Crystal & Space group & System & Method & Remark & Result \\
\hline
aqueous conversion of [FeF2(H2O)4]⁺ (octahedral, sextet) to [FeF2(H2O)5]⁺ (pentagonal bipyramidal, sextet) & - & equation balanced using liquid H2O & LC-ωPBE-D3(BJ)/SMD//B3LYP-D4 with no outer waters & not checked against measurements & standard Gibbs energy change (ΔG°, 25 °C) 55.5 kJ/mol \\
polar orthorhombic (Pca21) Hf0.5Zr0.5O2 with Mg on 3.12% of the cation sites and compensating vacancies on 1.56% of the O sites & - & (111) film at +3% biaxial strain, one quasi-random Zr16Hf15MgO63 cell, lowest unconstrained path found for polarization reversal in 32 formula units & r2SCAN meta-GGA & not checked against measurements & ΔE$_{sw}$ (switching barrier) 26.0 meV per formula unit \\
gas-phase fragmentation of the GeS⁻ anion to Ge⁻ and atomic S & - & - & ωB97M-V//ωB97X-D3(BJ) & not checked against measurements & dissociation energy at 0 K 5.02 eV \\
the reaction TiCl4* + SiI3* → TiCl3* + SiClI3* on Si-terminated TiSi(210) (axes b < c < a) & - & - & harmonic transition-state theory on RPBE//rev-vdW-DF2 & an adsorbate has partly split; close to its periodic image, so may depend on the cell's size; only an estimate, as no saddle converged & log10 k$_{fwd}$ (s⁻¹ per site, unit coverages) at 200 °C -4.0; log10 k$_{fwd}$ (s⁻¹ per site, unit coverages) at 300 °C -1.0; log10 k$_{fwd}$ (s⁻¹ per site, unit coverages) at 400 °C 1.1; log10 of the reverse rate constant in s⁻¹ at 300 °C, per site at unit coverages 0.6 \\
bare Cu(111) & - & reaction [C2H3O2]* + AlMe2(OiPr) → Me* + [C2H3O2]AlMe(OiPr)* (AlMe2(OiPr) = isopropoxodimethylaluminium) at a full inhibitor layer of acetic acid (bound by AcOH → C2H3O2* + ½ H2; 6.7 per nm²), 1.48 nm² cell, gas at 10 Pa & transition-state theory on rev-vdW-DF2//r2SCAN+rVV10 & not checked against measurements; a chelated product may be lower; from a constrained structure, not a true saddle; with estimated vibrations & log10 of the back-reaction rate constant in s⁻¹ at 250 °C -6.4 \\
HfOsSi & Ima2 & r2SCAN structure, axes c < a < b & HSE06 hybrid DFT & - & ballistic-limit conductance per cross-sectional area, current crossing the (001) plane 0.142 ×10¹⁵ S/m²; ballistic-limit conductance per cross-sectional area, current crossing the (100) plane 0.297 ×10¹⁵ S/m²; ballistic-limit conductance per cross-sectional area, current crossing the (010) plane 0.109 ×10¹⁵ S/m²; ballistic-limit conductance per cross-sectional area, current crossing the (110) plane 0.268 ×10¹⁵ S/m²; ballistic-limit conductance per cross-sectional area, current crossing the (101) plane 0.231 ×10¹⁵ S/m²; ballistic-limit conductance per cross-sectional area, current crossing the (011) plane 0.144 ×10¹⁵ S/m² \\
reaction TaCp(NH)(CO)2* → TaCp(NH)(CO)* + CO* on N-terminated ε-TaN(10-11) & - & - & harmonic transition-state theory on r2SCAN+rVV10//rev-vdW-DF2 & the same calculation in rev-vdW-DF2 missed its lab check on barriers & 200 °C forward rate constant, log10(k/s⁻¹) 8.7; 300 °C forward rate constant, log10(k/s⁻¹) 9.4; 400 °C forward rate constant, log10(k/s⁻¹) 9.8; log10 of the reverse rate constant in s⁻¹ at 300 °C, per site at unit coverages 8.5 \\
zircon-type hafnium silicate & - & tin atom occupying a hafnium lattice site (Sn$_\text{Hf}$), charge 0, atom: Si with 4 O at 1.62 to 1.63 Å, 3.6 Å from the defect & HSE06 ΔSCF on r2SCAN geometries & such values missed their lab check; the frozen core may make Si's shifts 10 to 20% too large & binding-energy shift of the Si 2p photoemission peak from its position in the defect-free material 0.07 eV \\
amorphous InGaZnO4 & - & O atom (bonded to 1 In and 3 Zn; 3.28 Å from the defect) at an O vacancy (charge +2; the missing O was bonded to 1 In and 3 Zn; nearest metals Zn at 2.0 Å, Zn at 2.1 Å, In at 2.3 Å, Zn at 2.6 Å and In at 3.2 Å) & r2SCAN meta-GGA & such values missed their lab check; a learned potential made the glass & ¹⁷O NMR quadrupolar coupling parameter C_Q -2.75 MHz; electric field gradient asymmetry parameter 0.59 \\
pair of neutral Ga and Tc atoms in vacuum & - & lowest electronic state identified & scalar-relativistic r2SCAN & - & energy spacing of the two most stable electronic configurations identified at an interatomic distance of 1.4 Å 0.47 eV; energy spacing of the two most stable electronic configurations identified at an interatomic distance of 1.5 Å 0.08 eV; energy spacing of the two most stable electronic configurations identified at an interatomic distance of 1.6 Å 0.24 eV; energy spacing of the two most stable electronic configurations identified at an interatomic distance of 2 Å 0.88 eV; energy spacing of the two most stable electronic configurations identified at an interatomic distance of 2.2 Å 0.47 eV \\
amorphous GaZnO_x (Ga/Zn = 5/1) & - & Ga atom (bonded to 4 O at 1.77 to 1.88 Å) (the lower in coupling of 2 such), sample 2, generated by quenching, no defect introduced & HSE06 on r2SCAN geometries & such values missed their lab check; a learned potential made the glass; the sign means little, as η is near 1 & nuclear quadrupole coupling constant C_Q of ⁷¹Ga -25.8 MHz \\
Ru & P63/mmc & jump of one solute Ga atom into a neighboring Ru vacancy, 2.7 Å jump with fractional vector 1, 1, 0 & GGA-PBEsol & not checked against measurements & migration barrier 0.74 eV \\